Calculated properties

PBEsol gives orthorhombic TiOHCl in Pmm2, orthorhombic (+0.8% biaxial strain in the (001) plane) a lattice parameter a of 2.988 Å, a b lattice parameter of 3.011 Å, a length of lattice vector c of 5.403 Å, a crystallographic density D$_{x}$ of 3.427 g/cc, an average distance from each atom to its closest neighbor of 1.645 Å and a minimum first-shell distance around H of 0.995 Å.

PBEsol gives rhombohedral HfAl$_{2}$SrO$_{6}$ in R32, rhombohedral a lattice parameter a of 5.252 Å, a length of lattice vector c of 12.73 Å, a crystallographic density D$_{x}$ of 6.818 g/cc and an average distance from each atom to its closest neighbor of 1.953 Å.